First-principles data

Q: What does r2SCAN+rVV10 with the gap of HSE06, with independent particles give for Rb$_2$Te$_3$ (Pnma, orthorhombic)?
A: The imaginary part of the film's refractive index at 193 nm is 1.53 and the optical constant n of the film at a wavelength of 193 nm is 1.79.